According to SevenNet-l3i5 (machine-learned potential), monoclinic Na₄Au₂I₅Cl (C2/m) has an energy of formation of -0.92 eV/atom.
At the WC level, trigonal Mg₂Hg₃ZnS₆ (P3m1) (remark: doubtful: it includes the strain energy of another functional's geometry) shows an energy of formation of -0.67 eV/atom.
According to DFT (PBEsol), YRh2Si2 (I4/mmm) has an energy of formation of -1.18 eV/atom.
According to r2SCAN meta-GGA, monoclinic NiTlS (C2/m) has an energy of formation of -0.34 eV/atom.